Calculated properties

* cubic PbTiO$_3$(100)/Cu$_2$ZnSnSe$_4$(100): r²SCAN+rVV10 work of separation per unit area 0.344 J m⁻², shortest interatomic distance across the interface 2.82 Å, interface dipole barrier 0.834 eV
* C2/m Ni3Sn4(100) on Pm-3m LaB6(111): r²SCAN+rVV10 work of separation per unit area 2.10 J m⁻², shortest interatomic distance across the interface 1.94 Å, Φ(Ni$_3$Sn$_4$) − Φ(LaB$_6$) 0.624 eV
* Mo(110)/YScO$_3$(001), fit 2: r²SCAN+rVV10 (remark: this method failed a lab check: work of separation) work of separation per unit area 2.20 J m⁻²
* PrOBr(001)/Ge(110), fit 2: r²SCAN+rVV10 work of separation per unit area 0.152 J m⁻², shortest interatomic distance across the interface 3.25 Å, interface dipole barrier -0.0608 eV